First-principles data

Within revTPSS, Bi2FeAlO6 [R3] (+1.6% biaxial strain in the (11-20) plane) is found to have a magnetization M of 0.50 Bohr magnetons per atom.
Within DFT-LDA, Ba₂CuS₃ [P-6] is found to have a magnetization M of 0.00 Bohr magnetons per atom.
TaPtS₄ [P2/m] (at the lattice parameters of TaPtSe₄) was studied in rev-vdW-DF2, where its N(E) within ~0.2 eV of EF equals 0.528 states/eV per atom.
Within DFT (r2SCAN), Pb₂TiSnO₆ [Pmm2] is found to have a me* of 0.66 m0.
Within DFT (PBE), tungsten sulfoselenide [P-6m2] (remark: doubtful: it includes the strain energy of another functional's geometry) is found to have a formation energy of -0.65 eV atom⁻¹.
SnF4 [I4/mmm] was studied in SCAN, where its directionally averaged hole effective mass (harmonic mean) equals 3.070 m0.
Sn₂S₃Se [Imm2] (-1.2% axial strain in the [100] direction) was studied in GLLB-SC, where its me* equals 0.41 m0.
cubic perovskite barium titanium oxide (+2% equibiaxial strain in (001), other strain components zero) was studied in DFT (PBE), where its lowest ω_opt(Γ) (< 0 if imaginary) equals -320.1 cm-1.
CuPt-ordered InGaSb₂ [R3m] (-2% (11-20) biaxial strain) was studied in DFT (PBEsol), where its c equals 21.50 angstrom, its ρ equals 5.774 g/cc, its average nearest-neighbor distance equals 2.662 angstrom, its minimum first-shell coordination distance d_min of Sb equals 2.616 angstrom, its d_max from Sb to its first coordination shell equals 2.783 angstrom and its perpendicular strain ε⊥ along the (11-20) normal equals 1.502 %.
Within PET-OMAD-S (machine-learned potential), ZnN₂H₄Se [P2₁] (remark: without LO-TO splitting) is found to have a highest Γ-point phonon frequency of 3308 cm-1.
ZrCr2MoN4 [P3m1] was studied in PET-OMat-S (machine-learned potential) (remark: not the ground state), where its lowest ω_opt(Γ) (< 0 if imaginary) equals 127.1 cm-1.
Ba2TiSnO6 [P4/mmm] (-1.2% uniaxial strain along [001]) was studied in DFT (PBE) (remark: doubtful), where its directionally averaged hole effective mass (harmonic mean) equals 1.150 m0.